Calculated properties

[PBEsol] NiAgPd2In (Cm): density of states within about 0.4 eV of the Fermi level = 0.962 states/eV per atom, spin polarisation near the Fermi level = -44.41 %, largest spin moment on one atom = 0.744 μB
[BEEF-vdW] CuGeP2 (I-42d), (110) surface, 7.5 Å film (remark: doubtful: it includes the strain energy of another functional's geometry): surface energy = 0.79 J/m2